According to r2SCAN-D4//ωB97X-D3(BJ), the gas-phase protolysis AlH(CH3O)(CH3) + CH3OH → AlH(CH3O)2 + CH4 has an enthalpy change of the reaction at 298 K of -139.7 kJ mol⁻¹.
According to LAK on r2SCAN geometries, an In atom (bonded to 6 O at 2.12 to 2.36 Å) in amorphous In-Ga-Zn oxide (In:Ga:Zn = 1:1:2) (defect-free, quenched sample 8) (remark: such values missed their lab check, which had only other elements; a learned potential made the glass; the sign means little, as η is near 1) has a nuclear quadrupole interaction constant C_Q(¹¹⁵In) of -156 MHz.
According to r2SCAN+rVV10, a wurtzite-phase Al0.67Sc0.33N (0001) layer between two grounded Ti-terminated TiN (111) contacts (8 cation planes thick, ordered alloy with zigzag chains of the rarer cation, rock-salt TiN strained to fit the film, single domain, with Si in place of all the outermost cations at its top interface, polarized away from the top interface, planes counted from the interface that the polarization points away from) (remark: not checked against measurements; the electrode is strained by up to 5.6%; an interface reacted) has an out-of-plane polar cation–anion displacement δ_z in cation plane 1 of 1.09 Å, an out-of-plane polar cation–anion displacement δ_z in cation plane 2 of 0.59 Å, an out-of-plane polar cation–anion displacement δ_z in cation plane 3 of 0.57 Å, an out-of-plane polar cation–anion displacement δ_z in cation plane 4 of 0.56 Å, an out-of-plane polar cation–anion displacement δ_z in cation plane 5 of 0.57 Å and an out-of-plane polar cation–anion displacement δ_z in cation plane 6 of 0.57 Å.
At the HSE level, the Be_Ga defect in corundum-type gallium oxide (remark: the host's gap may be too narrow; not checked against measurements) shows a transition level (+1/-1) above E_v of 1.26 eV and a transition level (+1/-1) below E_c of 3.38 eV.
At the GGA-PBEsol level, ruthenium diffusing interstitially in zircon-type ZrSiO4 (path: the lowest for long-range travel, charge +1) (remark: a change of spin could lower the barrier; not checked against measurements) shows an activation barrier for hopping of 1.29 eV.
According to ωB97X-D3(BJ), the oxidative addition IrCl(CO)2(g) + HI(g) → IrHClI(CO)2(g) has a first reactant's Hirshfeld charge on iridium of 0.11 e, a length of the iodine–hydrogen bond that reacts in the second reactant of 1.61 Å, a Mayer bond order of the reacting I-H bond in the second reactant of 0.99 and a Hirshfeld charge of the iodine atom in the second reactant of -0.06 e.
At the transition-state theory with Eckart tunneling on PBE0-D3(BJ)//ωB97X-D3(BJ) level, the gas-phase Cp protonolysis CpRh(CH2=CHCH=CH2) + CH3SH → Rh(CH2CHCHCH2)(CH3S) + CpH (remark: the same calculation in ωB97M-V missed its lab check on rates; part of the path wasn't followed, so the barrier may be higher) shows a common logarithm of the high-pressure limiting rate coefficient in cm³ molecule⁻¹ s⁻¹ at 100 °C of -26.0, a common logarithm of the high-pressure limiting rate coefficient in cm³ molecule⁻¹ s⁻¹ at 200 °C of -23.3, a common logarithm of the high-pressure limiting rate coefficient in cm³ molecule⁻¹ s⁻¹ at 300 °C of -21.7 and a common logarithm of the high-pressure limiting rate coefficient in cm³ molecule⁻¹ s⁻¹ at 400 °C of -20.6.
At the ωB97M-V//ωB97X-D3(BJ) level, gaseous Ni(CH3C(O)O)Cp shows a spin multiplicity of the ground state of 3.
According to r²SCAN, an ordered substitutional alloy with As occupying 1/8 of the P sites in InP (indium phosphide) (F-43m, #216) (neutral In8P7As supercell, space group F-43m, (111)[11-2] shear, all other stress components relaxed) has a volume strain ε_V under 21% applied shear strain of -1.5 %, a volume strain ε_V under 24.5% applied shear strain of -2.0 %, a volume strain ε_V under 28% applied shear strain of -2.7 %, a volume strain ε_V under 31.5% applied shear strain of -3.4 %, a volume strain ε_V under 35% applied shear strain of -4.2 % and a volume strain ε_V under 38.5% applied shear strain of -5.2 %.
At the LAK ΔSCF on r2SCAN geometries level, an In atom (neighbours O at 2.17, 2.17, 2.20, 2.21, 2.22 and 2.30 Å; nearest metal Ga at 3.09 Å) in In-Ga-O in the amorphous phase (In:Ga at. ratio 1:1) (quenched sample no. 8, free of defects) (remark: not checked against measurements; a learned potential made the glass) shows an In 3d core-level shift (CLS) from the mean In binding energy in the pristine film of -0.16 eV.
According to rev-vdW-DF2//r2SCAN+rVV10, the removal of one surface atom as NH3(g) on F/NH-terminated β-Si3N4(0001) (6.0 F/nm², 6.0 NH/nm²) after adsorption of 2.7 HF/nm² (1.50 nm² supercell) (remark: not checked against measurements; a rebuilt layer, which a real surface needn't reach; an upper bound) has a ΔE_removal at the most favorable site found, with any ligands drawn from the surface of 1.06 eV.
According to B2GP-PLYP-D3(BJ)//ωB97X-D3(BJ), the gas-phase ion-pair formation e⁻ + SeMePh → SeMe⁻ + Ph⁺ + e⁻ (remark: not checked against measurements) has a 0 K thermochemical threshold energy of 9.69 eV.
According to RPBE, C segregant at the N-terminated Ir(111)/WC-type TaN(0001) coincidence interface (areal solute density 1/1.02 nm⁻², commensurate 16:13 surface cells, θ = 13.9°, ε(TaN) = 2.7%, 2.7%) (remark: not checked against measurements; an idealized interface, with no sites tried inside the TaN) has an impurity segregation energy at the preferred site with respect to an interstitial position in bulk Ir (negative = exothermic) of -1.77 eV.
At the r2SCAN+rVV10 level, the reaction Si-O + HF → Si-F + H-O of one molecule with one Si-O bond in glassy La2Si2O7 (at one 1.61 Å bond picked for a low transition state, with the attacked Si bonded to 4 O, and the leaving O to 1 Si and 2 La at angles of 121° and 125° to the bond, at the transition state) (remark: a learned potential made the glass; other bonds change too; the attacked bond doesn't fully break) shows a QTAIM charge of the attacked Si center of 3.21 e, a leaving O Bader charge of -1.53 e, a Bader charge on the F atom of the molecule of -0.81 e and a net Bader charge on the transferring H of 0.69 e.
According to HSE06 + transition-state theory with a kT/h prefactor, a Si dangling bond backed by two O and one Si near the SiO2/Si(111) interface (1.4 Å into the amorphous SiO2 from interface 1, total charge 0, reaction: Si-H + HF → Si-F + H2) (remark: one path at one site in one model; an end point may not be fully relaxed; the products have a lower arrangement; not checked against measurements) has a log10 of the backward rate constant in s⁻¹, including ZPE correction, at 125 °C of -11.5 and a log10 of the backward rate constant in s⁻¹, including ZPE correction, at 400 °C of -1.3.
At the LAK on r2SCAN geometries level, an O atom (bonded to 3 Ga; 2.44 Å from the defect) at interstitial H (charge -1; as H on metal; nearest metals Ga at 1.7 Å, Ga at 1.8 Å, Ga at 2.8 Å, Ga at 3.0 Å and Ga at 3.6 Å) in Ga-Zn-O in the amorphous phase (Ga:Zn at. ratio 5:1) (remark: such values missed their lab check; a learned potential made the glass; usually not the lowest form at this charge; includes a lasting rearrangement of the glass) shows an oxygen-17 quadrupolar coupling C_Q of 4.89 MHz.
At the GGA-PBEsol level, HfO2:Tm (Pca2₁, 6.25% cation-site substitution, 1.56% of O sites vacant for charge balance) (relaxed lattice parameters and positions (zero stress), one Hf30Tm2O63 SQS, no configurational averaging) (remark: not checked against measurements) shows a lattice constant a of 5.239 Å, a unit-cell edge b of 5.031 Å and a lattice parameter c of 5.068 Å.
According to LAK on r2SCAN geometries, an In atom (bonded to 6 O; to 5 O without the defect; 2.49 Å from the defect) at interstitial H (charge -1; as a hydroxyl; nearest metals Zn at 2.3 Å, In at 2.5 Å, Zn at 2.5 Å, Zn at 2.7 Å and In at 3.0 Å) in In-Zn-O in the amorphous phase (In:Zn at. ratio 1:1) (remark: such values missed their lab check, which had only other elements; a learned potential made the glass; it may ionize in a larger cell; metals trap two of the electrons, and in HSE06 such forms are almost never as stable as charge +1; includes a lasting rearrangement of the glass) has a nuclear quadrupole interaction constant C_Q(¹¹⁵In) of 82 MHz.
According to PBEsol on HSE06 geometries, Be_Si–As_Si in 4H-silicon carbide (P6_3mc, #186) (4H polytype, charge 0, spin 1/2, on the hexagonal site of Si and the quasi-cubic site of Si, about C1 symmetry, nucleus: C with 1 Be at 1.82 Å and 3 Si at 1.84 to 1.86 Å, 3.2 Å from the atom with the most spin) has an isotropic ¹³C hyperfine coupling constant of 7.54 MHz, a dipolar ¹³C hyperfine coupling constant T (A∥ = a_iso + 2T) of 6.66 MHz and a Voronoi atomic spin population ρ of 0.062 electrons.
At the r²SCAN level, an O atom (bonded to 2 In and 1 Ga; 3.30 Å from the defect) (the lower in shift of 2 such) at an O vacancy (charge 0; the missing O was bonded to 2 In and 1 Ga; nearest metals In at 1.5 Å, Ga at 1.7 Å, Zn at 2.5 Å, In at 2.7 Å and Ga at 3.0 Å) in amorphous InGaZnO4 of low density (4.75 g/cm³) (remark: not checked against measurements; a learned potential made the glass; includes a lasting rearrangement of the glass; with the core hole its sign may differ) shows an initial-state O 1s binding energy relative to the average for oxygen in the defect-free film of -0.20 eV and an O 1s binding energy shift without final-state effects, relative to the same atom in the absence of the defect of 0.10 eV.
At the LAK with a full core hole on r2SCAN geometries level, an O atom (neighbours Ga at 1.87 Å (which has 4 O), In at 2.18 Å (6 O), In at 2.28 Å (6 O), In at 2.31 Å (6 O)) in amorphous 3:2:1 indium-gallium-zinc oxide (sample 5, generated by quenching, no defect introduced, smeared by 1 eV, energy axis anchored to the peak position measured for ZnO) (remark: not checked against measurements; a learned potential made the glass) shows an O K-edge absorption cross section at the 1st of 2 peaks of 1.24 Mb and a X-ray absorption cross-section σ at the 2nd of 2 O K-edge peaks of 0.82 Mb.
At the rev-vdW-DF2//r2SCAN+rVV10 level, the reaction H2S(g) → S(surface) + H2(g) on initially bare Rh(111), after adsorbing 16.1 S per nm² (0.75 nm² cell) (remark: r2SCAN+rVV10 missed its lab check; a rebuilt layer, which a real surface needn't reach; r2SCAN+rVV10's magnetism here may be an artefact) shows an average reaction energy from zero to this coverage of -1.20 eV.
According to r2SCAN+rVV10, the band of the Si-O stretch of OH bonded to Si (mixed with the motion of the slab's own bonds; the higher in wavenumber of 2 such; one mode per cell) at the reacting site after the step O-H* + SiH3(NiPr2) → O-SiH3* + HNiPr2 on (101) surface of α-cristobalite SiO2 with 4.9 Q³ silanols/nm² (1.6 nm² surface cell) (remark: the product may have lower forms) has a bond length averaged over the stretching bonds of 1.616 Å, an interatomic force constant along the bond axis, from the Cartesian Hessian of 28.8 eV/Å² and a fraction of the band's vibrational character from the assigned motion of 70 %.
According to PBE0-D3(BJ)//ωB97X-D3(BJ), the gas-phase protolysis Cu(hfac)(cod) + HI → Cu(cod)I + Hhfac (Hhfac: hexafluoroacetylacetone (enol), cod: 1,5-cyclooctadiene, hfac: hexafluoroacetylacetonate) (remark: the same calculation in ωB97M-V missed its lab check on transition metals' reaction enthalpies) has an enthalpy change of the reaction at 298 K of -17.6 kJ mol⁻¹.